Computed values

r2SCAN+rVV10 shifted to the HSE06 gap predicts that RbMgNpTe3 [Cmcm] has a direct-transition absorption onset at α = 10 × 10⁴ cm⁻¹ of 2.48 eV and an α_dir(589 nm) of 8.9 per μm. r2SCAN+rVV10 shifted to the HSE06 gap predicts that C8H12Cl3N5Os [C2/c] has a direct-transition absorption onset at α = 10 × 10⁴ cm⁻¹ of 4.16 eV. r2SCAN+rVV10 shifted to the HSE06 gap gives SrGeSe3 [P21/c] a direct-transition absorption onset at α = 10 × 10⁴ cm⁻¹ of 2.06 eV and an α_dir(589 nm) of 12 per μm. r2SCAN+rVV10 shifted to the HSE06 gap predicts that ZrIBr [P21/m] has a direct-transition absorption onset at α = 10 × 10⁴ cm⁻¹ of 1.25 eV. r2SCAN+rVV10 shifted to the HSE06 gap gives C18H11F [P21] a direct-transition absorption onset at α = 10 × 10⁴ cm⁻¹ of 2.37 eV. r2SCAN+U+rVV10 shifted to the HSE06 gap gives V2O2IBr [Pmm2] a direct-transition absorption onset at α = 10 × 10⁴ cm⁻¹ of 3.69 eV and an α_dir(589 nm) of 1.8 per μm. r2SCAN+rVV10 shifted to the HSE06 gap predicts that KPbPtBr6 [P1] has a direct-transition absorption onset at α = 10 × 10⁴ cm⁻¹ of 2.89 eV. r2SCAN+rVV10 shifted to the HSE06 gap gives K3Pb2Cl8 [P-1] a direct-transition absorption onset at α = 10 × 10⁴ cm⁻¹ of 3.92 eV.